Computed values

HSE run on Mn2Ge (space group P63/mmc), +4.5% shear strain between [0001] and [11-20] finished: magnetic moment per atom = 2.77 μB/atom
r2SCAN+rVV10 run on Co2NiIn2 (space group R3m), on the lattice of Co2NiAl2 finished: magnetic moment per atom = 0.51 μB/atom
r²SCAN run on PtMn (space group P4/mmm) finished: magnetic moment per atom = 0.00 μB/atom
revTPSS run on MnVCo6Al4 (space group I4/mmm) finished: magnetic moment per atom = 0.52 μB/atom
rVV10 run on Zr2MoS6 (space group C2/m) finished: magnetic moment per atom = 0.18 μB/atom
HISS run on Au2CrO2 (space group P-3m1), +0.5% biaxial strain in the (0001) plane (remark: doubtful: the k-mesh, or the interpolation on it, may be too coarse) finished: magnetic moment per atom = 0.60 μB/atom
rev-vdW-DF2+SOC run on Mn2CoPt (space group P4/mmm) finished: magnetic moment per atom = 0.68 μB/atom
HSE run on Li3UO4 (space group I4/mmm), +2% uniaxial strain along [100] finished: magnetic moment per atom = 0.12 μB/atom
r²SCAN run on Cs3CuF6 (space group P-1) finished: magnetic moment per atom = 0.20 μB/atom
LDA (VWN) run on rutile VO2 (space group P42/mnm) finished: magnetic moment per atom = 0.31 μB/atom
optB88-vdW run on Ni2Al (space group Fd-3m), on the lattice of Ni2In finished: magnetic moment per atom = 0.00 μB/atom
AM05 run on TiV2MoSe6 (space group R3) (remark: doubtful) finished: magnetic moment per atom = 0.23 μB/atom